crystal, case, functional, remark, Fermi contact coupling A_iso of ¹⁷O [MHz], smallest-magnitude principal component of the oxygen-17 hyperfine interaction [MHz], principal value of A(¹⁷O) with the second-largest magnitude [MHz], ¹⁷O hyperfine tensor eigenvalue of greatest magnitude [MHz]
amorphous Ga-Zn-O with Ga:Zn = 5:1, "O atom (neighbours Ga at 1.87 Å (which has 5 O), Zn at 1.93 Å (4 O), Zn at 2.10 Å (4 O); 2.51 Å from the defect) at an O vacancy holding two H (charge +1; as two H on metals; the missing O was bonded to 2 Ga and 1 Zn; nearest metals Ga at 1.8 Å, Ga at 2.2 Å, Zn at 2.3 Å, Ga at 2.9 Å and Ga at 3.2 Å)", r²SCAN, a learned potential made the glass; the structure isn't a minimum in HSE06; this form is never the stable one in HSE06, -13.9, -1.9, -2.1, -37.7
a-In–Ga–Zn–O with cation ratio In:Ga:Zn = 1:3:2, "O atom (neighbours Ga at 1.86 Å (which has 4 O), Ga at 1.96 Å (5 O), Ga at 1.98 Å (4 O); 5.26 Å from the defect) at an O vacancy (charge +1; the missing O was bonded to 3 Ga; nearest metals Ga at 2.1 Å, Ga at 2.5 Å, Ga at 2.6 Å, Zn at 2.7 Å and Ga at 3.5 Å)", LAK on r2SCAN geometries, not checked against measurements; a learned potential made the glass; this form is never the stable one in HSE06, -90.0, -72.0, -72.0, -127
a-In–Ga–Zn–O with cation ratio In:Ga:Zn = 2:3:1, "O atom (neighbours Ga at 1.85 Å (which has 4 O), Ga at 1.85 Å (5 O), In at 2.12 Å (3 O); 4.66 Å from the defect) at an O vacancy holding one H (charge 0; as H on metal; the missing O was bonded to 1 In and 2 Ga; nearest metals Ga at 1.8 Å, Ga at 2.0 Å, In at 2.5 Å, In at 2.6 Å and Ga at 3.5 Å)", r²SCAN, not checked against measurements; a learned potential made the glass; it may ionize in a larger cell; this form is never the stable one in HSE06, -82.0, -74.0, -74.0, -97.0
amorphous In-Ga-O with In:Ga = 1:5, "O atom (neighbours Ga at 1.80 Å (which has 4 O), Ga at 1.86 Å (5 O), In at 2.14 Å (4 O); 3.3 Å from the defect) at an O vacancy with one H 2.8 Å away (charge 0; as H on metal; the missing O was bonded to 1 In and 2 Ga; the metals nearest to the vacant site are Ga at 2.1 Å, In at 2.2 Å, Ga at 2.6 Å, In at 2.8 Å and Ga at 3.2 Å)", r²SCAN, not checked against measurements; a learned potential made the glass; this form is never the stable one in HSE06, -109, -96.0, -96.0, -136
a-In–Ga–Zn–O with cation ratio In:Ga:Zn = 2:1:2, "O atom (neighbours Ga at 1.94 Å (which has 4 O), Zn at 2.05 Å (4 O), In at 2.11 Å (6 O); 2.52 Å from the defect) at an O vacancy holding one H (charge 0; as H on metal; the missing O was bonded to 2 In and 1 Ga; nearest metals Ga at 1.6 Å, In at 1.7 Å, Ga at 3.3 Å, In at 3.4 Å and Zn at 3.5 Å)", HSE06 on r2SCAN geometries, not checked against measurements; a learned potential made the glass; it may ionize in a larger cell; this form is never the stable one in HSE06, -45.9, -34.5, -34.9, -68.4
low-density a-InGaZnO₄ (ρ = 5.24 g/cm³), "O atom (neighbours Ga at 1.84 Å (which has 4 O), Zn at 2.05 Å (5 O), In at 2.07 Å (3 O); 3.35 Å from the defect) at an O vacancy with one H 2.5 Å away (charge 0; as H on metal; the missing O was bonded to 1 In, 1 Ga and 1 Zn; the metals nearest to the vacant site are In at 2.0 Å, Zn at 2.2 Å, In at 2.6 Å, Ga at 3.1 Å and Zn at 3.1 Å)", r²SCAN, not checked against measurements; a learned potential made the glass; this form is never the stable one in HSE06, -37.0, -27.6, -28.1, -55.4